DFT results

- Cl segregated at the Σ5 (210)[001] symmetric tilt grain boundary in bcc Mo, one solute atom per 0.89 nm²: RPBE (remark: only its sign in r2SCAN was checked against measurements) change in Griffith work of interfacial separation per solute atom (Rice-Wang, negative if embrittling), solute kept at the site where cleavage finds it -3.95 eV